Computed values

Task: estimate the harmonic transition-state theory on RPBE//rev-vdW-DF2 result for the formation of HCO* and OH* from HCOOH* on iridium (211) precovered with CO at an areal density of 9.1 × 10¹⁴ cm⁻² (in-plane cell area 1.09 nm²).
Answer: log10(k_rev/s⁻¹) at 300 °C, per site at unit coverages 7.3 and base-10 logarithm of the reaction probability per incident gas molecule at 300 °C, if not blocked by the layer -22.3